DD-PBE0 on HSE06 geometries gives the Ti(Si)–Si(C) complex in 4H-SiC (4H polytype, charge -1, spin 1/2, on the quasi-cubic site of C and the quasi-cubic site of Si, about Cs symmetry, nucleus: Ti with 4 C at 1.98 to 2.36 Å and 3 Si at 2.35 to 2.64 Å, part of the defect and with the most spin) a site spin magnetisation (Voronoi-cell integration) of 0.586 electrons.

DD-PBE0 on HSE06 geometries predicts that Au on Si's site next to interstitial vanadium (V, which isn't a vacancy) in diamond cubic Si in Fd-3m (charge -1, spin 3/2, about C3v symmetry, nucleus: Si with 4 Si at 2.32 to 2.36 Å, 4.81 Å from the atom with the most spin, mean of 3 alike) (remark: sensitive to the k-mesh) has a site spin magnetisation (Voronoi-cell integration) of 0.022 electrons.

PBEsol on HSE06 geometries predicts that Al on Hf's site next to F on O's site in HfO2 in Pca21 (charge +1, spin 1/2, on the O site with 3 Hf at a mean 2.10 Å, about C1 symmetry, nucleus: F with 2 Hf at 2.10 to 2.24 Å and 1 Al at 2.32 Å, part of the defect, 2.92 Å from the atom with the most spin) (remark: a lower, rearranged state exists; the electron may be partly the host's own) has a site spin magnetisation (Voronoi-cell integration) of -0.001 electrons.

DD-PBE0 on HSE06 geometries predicts that a Ru(Zr) center in monoclinic ZrO2 (charge -3, spin 1/2, about C1 symmetry, nucleus: Zr with 7 O at 2.12 to 2.30 Å and 1 Ru at 2.68 Å, 2.68 Å from the atom with the most spin) (remark: this charge is never the stable one) has a site spin magnetisation (Voronoi-cell integration) of -0.029 electrons.

PBEsol on HSE06 geometries gives the O(i)–Si(Hf) complex in ordered Hf0.5Zr0.5O2 in Pc, no. 7 (polar orthorhombic phase, Hf and Zr in alternate (001) planes, charge -1, spin 1/2, about C1 symmetry, nucleus: Zr with 8 O at 2.10 to 2.39 Å, 2.14 Å from the atom with the most spin) (remark: this charge is never the stable one) a site spin magnetisation (Voronoi-cell integration) of -0.011 electrons.